DFT results

Formula  Case  Method  Remark  Hf-N bond length (min) [Å]  d_max(Hf–N) [Å]  Closest Hf–O contact distance to the surface [Å]  Largest Hf(adsorbate)–O(surface) bond distance [Å]  z coordinate relative to the highest non-hydrogen atom of the slab without adsorbate [Å]
Mo(110), with half a layer of O in threefold hollows (2×1)  Hf atom (bonded to 4 N, and to 2 O of the surface) of intact adsorbed Hf(NEtMe)4, coverage 0.55 per nm²  r2SCAN+rVV10  at best metastable, as a reacted form is lower  2.06  2.32  2.22  2.29  1.9